Simulation summary

Within SevenNet-l3i5 (machine-learned potential), NaZnAsO4 [I-4, #82] ([100] axis strained by +2%, remaining dimensions unchanged) is found to have an energy relative to the unstrained structure of 1.241 meV/atom and a uniaxial normal stress (compression negative) of 1.295 GPa.
Within LDA, ZnAlBO4 [I-4] (+1.6% biaxial strain in the (001) plane) is found to have an energy relative to the unstrained structure of 2.903 meV/atom and a half-trace of the in-plane stress tensor (compression negative) of 2.971 GPa.
Within MEAM (force field), L12 TiAl3 (+0.5% strain applied along the [110] axis) is found to have an energy relative to the unstrained structure of 0.191 meV/atom and a uniaxial normal stress (compression negative) of 0.740 GPa.
Within r2SCAN, Al4NAs3 [Amm2, #38] ((010) biaxial strain, ε = +1%) is found to have an energy relative to the unstrained structure of 1.977 meV/atom and a half-trace of the in-plane stress tensor (compression negative) of 1.641 GPa.
Within BEEF-vdW, WSSe [R3m, #160] ((0001) biaxial strain, ε = +1%) is found to have an energy relative to the unstrained structure of 2.818 meV/atom and a half-trace of the in-plane stress tensor (compression negative) of 2.203 GPa.
Within WC, K4GaBr5 [I4] (+2% biaxial strain in the (001) plane) is found to have an energy relative to the unstrained structure of 3.303 meV/atom and a half-trace of the in-plane stress tensor (compression negative) of 0.719 GPa.
Within LDA, Al3GaC2O2 [Fmm2] (-0.8% uniaxial strain along [010]) is found to have an energy relative to the unstrained structure of 0.514 meV/atom and a uniaxial normal stress (compression negative) of -1.899 GPa.
Ag8Al intermetallic [I4/mmm, #139] ((110) biaxial strain, ε = -1.5%) was studied in GFN1-xTB (tight binding), where its energy relative to the unstrained structure equals 1.594 meV/atom and its half-trace of the in-plane stress tensor (compression negative) equals -1.007 GPa.
Within r²SCAN+D3(BJ)-ATM, ScNbO4 [C2/m] (+2.4% biaxial strain in the (001) plane) is found to have an energy relative to the unstrained structure of 16.82 meV/atom and a half-trace of the in-plane stress tensor (compression negative) of 7.830 GPa.
Within AM05, InN (indium nitride) [F-43m, #216] ((001) biaxial strain, ε = -0.8%) is found to have an energy relative to the unstrained structure of 0.846 meV/atom and a half-trace of the in-plane stress tensor (compression negative) of -1.060 GPa.
Mg2H2O3 [P-3m1, #164] (-3% strain applied along the [11-20] axis) was studied in vdW-DF-cx, where its energy relative to the unstrained structure equals 4.743 meV/atom and its uniaxial normal stress (compression negative) equals -5.936 GPa.
Within r2SCAN, wolframite-type MgWO4 [P2/c] (+1.6% biaxial strain in the (001) plane) is found to have an energy relative to the unstrained structure of 4.405 meV/atom and a half-trace of the in-plane stress tensor (compression negative) of 3.904 GPa.